RPBE//rev-vdW-DF2 predicts that HCHO* decomposition to HCO* + H* over Mo(110) in the presence of coadsorbed ethylcyclopentadienyl (EtCp) at 2.3 nm⁻² (slab cell with a surface area of 1.75 nm²) (remark: the clean surface's cell may differ in width) has a change in apparent activation energy relative to the clean surface, both measured from the gas phase of 0.49 eV.

r2SCAN+rVV10//rev-vdW-DF2 predicts that the reaction CH3CH2OH* → CH3CHOH* + H* on Ru(0001) precovered with 2.9 CH2CHCH2 per nm² (1.02 nm² cell) (remark: the same calculation in rev-vdW-DF2 missed its lab check on clean surfaces' barriers; it binds differently on the clean surface) has a change in apparent activation energy relative to the clean surface, both measured from the gas phase of 0.45 eV.

RPBE//rev-vdW-DF2 predicts that the reaction H2O2* → OOH* + H* on Ir(111) precovered with 1.9 (Cp) per nm² (1.61 nm² cell) (remark: the layer has a lower arrangement that the search missed; the clean surface's cell may differ in width) has a change in apparent activation energy relative to the clean surface, both measured from the gas phase of -0.08 eV.

rev-vdW-DF2 gives the reaction Rh(CH3C(O)CHC(CH2)O)(acac)2* → Rh(acac)2* + CH3C(O)CHC(CH2)O* on Rh(111) precovered with 23.5 B per nm² (1.57 nm² cell, acac: acetylacetonate) (remark: this method missed its lab check on clean surfaces' barriers; the layer has a lower arrangement that the search missed; the surface itself rearranges; counts from the reactant's rearranged layer; the search may have missed a lower arrangement of the layer; it binds differently on the clean surface; the clean surface's cell may differ in width) a change in apparent activation energy relative to the clean surface, both measured from the gas phase of -1.41 eV.